Computed values

When FeB-type TiSi (Pnma) is calculated with r²SCAN, the nearest neighbours (Si–Si) is 2.39 Å and the nearest neighbours (Ti–Si) is 2.56 Å. We ran r²SCAN on tetragonal Ca2CoPt3Si4 (#115) and found that its quadrupole coupling size (Co) is 33.3 MHz and its highest NQR line (Co) is 7.14 MHz. We ran r²SCAN on tetragonal CaRu2AsP (#107) and found that its volume is 17.1 Å³ per atom. We ran r2SCAN+rVV10 on antiperovskite La3AlN (#221) and found that its electrons per atom (filled shells, La 5d) is 1.9, its band centre from the Fermi level (filled shells, La 5d) is -1.69 eV, its electrons per atom (filled shells, La 4f) is 0.2, its band centre from the Fermi level (filled shells, La 4f) is -1.89 eV, its electrons per atom (filled shells, Al 3p) is 2.2 and its band centre from the Fermi level (filled shells, Al 3p) is -1.07 eV. We ran r²SCAN on tetragonal AgGaSiS4 (#82) and found that its electrons per atom (filled shells, Ag 4d) is 9.8, its band centre from the valence band top (filled shells, Ag 4d) is -2.56 eV, its electrons per atom (filled shells, Ga 4s) is 1.0, its band centre from the valence band top (filled shells, Ga 4s) is -7.84 eV, its electrons per atom (filled shells, Ga 4p) is 1.7 and its electrons per atom (filled shells, Si 3p) is 2.2. When tetragonal CaPb4Te5 (#139) is calculated with r2SCAN+rVV10, the mean electron effective mass is 0.23 electron masses. When KMgAuSe2 (Cmme) is calculated with HSE, the calculated least direct gap is 2.89 eV, the calculated band gap with spin-orbit coupling is 2.69 eV and the calculated least direct gap with spin-orbit coupling is 2.74 eV. When SrCe2S4 (I-42d) is calculated with r²SCAN, the electron density of states mass is 31 m_e, the effective density of conduction states at 300 K is 4.2e+21 per cm³, the distance to the next conduction band of its spin is 0.00 eV, the hole density of states mass is 29 m_e, the effective density of valence states at 300 K is 4e+21 per cm³ and the distance to the next valence band of its spin is 0.00 eV. When monoclinic C20H8Br2O2 (#14) is calculated with r2SCAN+rVV10, the nearest neighbours (C–H) is 1.08 Å, the nearest neighbours (C–O) is 1.22 Å, the nearest neighbours (C–C) is 1.38 Å and the nearest neighbours (C–Br) is 1.90 Å. We ran r²SCAN on orthorhombic YScCu10 (#47) and found that its resistivity times mean free path along worst axis is 15.3 ×10⁻¹⁶ Ω m². When rhombohedral Ag3AmSe3 (#148) is calculated with r²SCAN, the states at Fermi level with spin-orbit coupling is 0.55 per eV per atom. We ran r²SCAN on La5Ge2Bi (I4/mcm) and found that its sizes of spin moments (with spin-orbit coupling, La) is 0.27 μB and its net spin moment (with spin-orbit coupling) is 3.75 μB per formula unit. When CaRhGa6 (P4/mmm) is calculated with r²SCAN, the formation energy is -0.47 eV per atom. We ran r²SCAN on monoclinic Y(CH3ON)2(HCO2)3 (#5) and found that its mean Bader charge (N) is -1.33 e, its mean Bader charge (H) is 0.26 e, its mean Bader charge (Y) is 2.37 e, its mean Bader charge (C) is 1.66 e and its mean Bader charge (O) is -1.29 e. When Cs3KHg2F9 (P-3m1) is calculated with HSE, the sizes of the largest moments within atomic spheres (Hg) is 0.17 μB and the sizes of the largest moments within atomic spheres (F) is 0.12 μB. When tetragonal Ca2Pd5InAl2 (#127) is calculated with r²SCAN, the mean Bader basin volume (Ca) is 13.3 Å³, the mean Bader basin volume (Pd) is 24.3 Å³, the mean Bader basin volume (In) is 18.9 Å³ and the mean Bader basin volume (Al) is 7.5 Å³. When orthorhombic AsPS3 (#46) is calculated with r2SCAN+rVV10 shifted to the HSE06 gap, the refractive index at long wavelengths is 2.37, the electronic permittivity is 5.64, the refractive index at 589 nm is 2.55, the birefringence at long wavelengths is 0.255, the birefringence at 589 nm is 0.260 and the onset of direct absorption at 1 per μm is 2.78 eV. We ran r2SCAN+rVV10 on rhombohedral InSn4Te5 (#166) and found that its absorption of a small sphere in water (400 to 700 nm) is 8.9 μm²/μm³ and its absorption of a small sphere in water (700 to 1350 nm) is 2.0 μm²/μm³. When orthorhombic Rb4Cu2BiAs (#38) is calculated with r2SCAN+rVV10, the field gradient Vzz (Cu) is -8.04 ×10²¹ V/m², the field gradient's asymmetry (Cu) is 0.09, the quadrupole coupling size (Cu) is 42.7 MHz, the highest NQR line (Cu) is 21.4 MHz, the field gradient Vzz (Bi) is -6.88 ×10²¹ V/m² and the field gradient's asymmetry (Bi) is 0.73. When orthorhombic AlCrS3 (#36) is calculated with r2SCAN+rVV10, the mean electron effective mass is 1.20 electron masses. We ran HSE on tetragonal Cu6TaVTe8 (#115) and found that its calculated band gap with spin-orbit coupling is 1.27 eV. When orthorhombic TiTaCr (#38) is calculated with r²SCAN, the states at Fermi level with spin-orbit coupling is 0.59 per eV per atom and the cohesive energy with spin-orbit coupling is 5.13 eV/atom. When monoclinic NiPtSi2 (#11) is calculated with r²SCAN, the unscreened plasma energy of free electrons is 4.72 eV, the least unscreened plasma energy over polarisations is 4.16 eV, the lowest plasmon is 20.48 eV, the sunlight absorbed by an opaque piece is 50 %, the daylight through a 10 nm film is 28 % and the width of hyperbolic range is 0.00 eV. We ran r²SCAN on orthorhombic YMg14Cu (#38) and found that its formation energy is 0.02 eV per atom.